First-principles data

barium copper antimonide (BaCu₂Sb₂) (space group #139)
functional: r2SCAN+rVV10
cell volume per atom: 23.3 Å3/atom

RbB2F7 (space group C2)
functional: r2SCAN+rVV10
minimum optical phonon frequency at q = 0: -25 cm-1
highest Γ-point phonon frequency including LO–TO splitting: 1330 cm-1

calcium thorium sulfide (Ca₂ThS₃) (space group #164)
functional: r²SCAN
cell volume per atom: 23.2 Å3/atom

TlPb6S7 (space group R-3)
functional: r²SCAN
mass density: 7.50 g/cc
signed distance to the hull of all other phases (positive above): 19 meV per atom
atomization energy per atom: 3.43 eV per atom
DOS(EF): 0.30 per eV per atom